crystal  symmetry  theory  volume [Å³/atom]
Cu2NiAu3Ag3In6  No. 146  DFT-PBEsol  18.9